{"compound": "TiCl adsorbed on Si-terminated C54 TiSi₂(111) with 8.8 × 10¹⁴ atoms/cm² of predeposited Si", "system": "1.36 nm² cell", "method": "RPBE//rev-vdW-DF2", "remark": "the same calculation in rev-vdW-DF2 missed its lab check on clean surfaces", "formation energy with Ti(s), HCl(g) and H₂(g) as reference states [eV]": -2.19, "change in E_ads with respect to the pristine surface (positive = less strongly bound) [eV]": -0.01}
{"compound": "amorphous SiO2 of ordinary density, built by bond switching", "system": "one Ar atom, at one cell's bottleneck, in a ring of 7 Si and 7 O atoms, centred 2.33 Å from the nearest atom of the undisturbed glass, closest contact Ar to O 2.62 Å", "method": "r²SCAN+rVV10", "remark": "this method missed its lab check on average over such films; the glass is a bond-switching model", "gas permeation barrier, taken as the maximum insertion energy along the easiest path through the glass with respect to the free gas [eV]": 0.93, "energy barrier for diffusion along the easiest path through the glass (highest point minus lowest-energy site) [eV]": 1.10, "ZPE correction to the permeation barrier [eV]": 0.03}